{"compound": "tetragonal Sr₂Zn₄GaSn₃", "space_group": "P4̄m2", "system": "substitutional In on the Sn site (4-fold site), on 1 of 12 sublattice sites", "method": "GGA-PBEsol", "ΔE_sub [eV]": 0.21}
{"compound": "tetragonal Pb₃SnSe₃Te (110) surface", "space_group": "P4mm", "system": "slab thickness = 6.3 Å", "method": "HSE", "theoretical band-gap energy [eV]": 1.17}
{"compound": "rhombohedral Sc₂S₃ (101̄0) surface", "space_group": "R3̄c", "system": "slab thickness = 7.4 Å", "method": "HISS", "theoretical band-gap energy [eV]": 3.14, "expt.": "bulk Sc2S3 (Fddd): band gap 2.8 eV"}
{"compound": "hexagonal AsSeCl", "space_group": "P6₃mc", "system": "2D sheet, 5-layer", "method": "r2SCAN+D3(BJ)", "cleavage energy Ecl [J/m²]": 0.49}
{"compound": "Se", "system": "(001) film, about 11 Å thick, with Te for the outermost Se", "method": "HSE12s", "remark": "doubtful: the cells may differ in a second way, such as a distortion that only some of them made, so their differences needn't come from the stated change", "density of states within about 0.2 eV of the Fermi energy [states/eV per atom]": 0.274}
{"compound": "triclinic Pt₄Co₃NiGa₄", "space_group": "P1̄", "method": "PET-OMat-S (machine-learned potential)", "G_VRH [GPa]": 56.93, "Young's modulus (Voigt–Reuss–Hill average) [GPa]": 153.8, "maximum zone-centre phonon frequency ω_max of the modelled cell [cm^-1]": 227.9, "energy relative to the composition-weighted average of PtNiGa and PtCoGa in their C2/m forms [meV per atom]": 6.072, "ν_VRH": 0.350, "polycrystalline longitudinal elastic wave velocity vl [km/s]": 4.341}
{"compound": "orthorhombic ordered Cd₀.₃₇₅Zn₀.₆₂₅Se", "space_group": "Pmm2", "system": "neutral Zn-site vacancy (site 5 of 5), 32 atoms per supercell, pure elements as reference", "method": "HSE", "remark": "doubtful: it includes the strain energy of another functional's geometry", "defect formation enthalpy ΔHf [eV]": 4.31}
{"compound": "rhombohedral CsO₃Cl", "space_group": "R3m", "method": "GGA-PBEsol", "theoretical lowest direct bandgap [eV]": 5.231}
{"compound": "A15 Nb₃Rh", "system": "substitutional Ta on the Nb site, on 1 of 24 sublattice sites", "method": "r²SCAN", "density of states within about 0.4 eV of the Fermi energy [states/eV per atom]": 0.812}
{"compound": "monoclinic Y₃Ag₂Si₄", "space_group": "C2/m", "method": "HSE", "remark": "doubtful: it includes the strain energy of another functional's geometry", "enthalpy of formation [eV/atom]": -0.66}
{"compound": "Y2FePt3Ge4", "space_group": "P-4m2", "system": "neutral Y-on-Pt antisite (4-fold site), 30-atom cell", "method": "optB88-vdW", "density of states within about 0.4 eV of the Fermi energy [states/eV per atom]": 0.611, "spin polarisation near the Fermi level [%]": -23.17, "largest single-site spin moment (m_max) [Bohr magnetons]": 1.891}
{"compound": "tetragonal HfTaNbC₃", "space_group": "P4mm", "system": "substitutional W on the Ta site (site 2 of 2), on 1 of 8 sublattice sites", "method": "HSE", "ΔE_sub [eV]": 2.03}
{"compound": "ScTlGeCl6", "space_group": "P312", "system": "(11-20) surface, 13.4 Å film", "method": "LDA", "valence band maximum below the vacuum level [eV]": 6.80}
{"compound": "SnGeTe3", "space_group": "Ima2", "system": "(010) surface, 6.3 Å film", "method": "HSE12", "theoretical band-gap energy [eV]": 0.00}
{"compound": "tetragonal Mn₂Hg₅ (100) surface", "space_group": "P4/mbm", "system": "slab thickness = 4.9 Å", "method": "LDA", "net magnetization [μB/atom]": 1.20}
{"compound": "monoclinic WSnF₅ (100) surface", "space_group": "C2/c", "system": "slab thickness = 8.4 Å", "method": "GGA-PBEsol", "vacuum work function [eV]": 4.10}